Simulation summary

* Mg3MoN4 (Pmn21): an optimally tuned hybrid (PBE-based, with a spin-orbit correction) calculated E_g,dir − E_g,fund (OT hybrid functional) 0.07 eV